r2SCAN ΔSCF on r2SCAN+rVV10 geometries gives a surface Cu atom (bonded to H and 11 Cu; 1.0 Å below the adsorbate-free surface's top heavy atom) beside the adsorbed product of the step N2H4 → NHNH2* + H* (N2H4 dissociates at a bond to H) on bare Cu(110) (coverage 0.93 per nm²) (remark: the product may have lower forms) a Cu 2p3/2 core-level binding energy (CLBE, Fermi-level reference, aligned to one measured peak) of 932.72 eV, a Cu 2p3/2 relative binding energy (substrate line set to zero) of -0.08 eV, a Cu 2p3/2 initial-state shift vs. the substrate line of -0.12 eV and a final-state relaxation term in BE(Cu 2p3/2) − BE(substrate Cu 2p3/2) of 0.04 eV.